Compound  Space group  Method  E_f [eV atom⁻¹]  measured
Nb5ZrC6  C2/m, No. 12  r²SCAN  -0.70  -
ThTi7O16  P1  r²SCANh  -3.40  -
wurtzite GaAs  P63mc  HSE06+D3  -0.41  GaAs (F-43m): formation enthalpy -17 kcal/mol (298 K)
HgCd3Se4  Pmn21  r²SCAN+rVV10  -0.60  -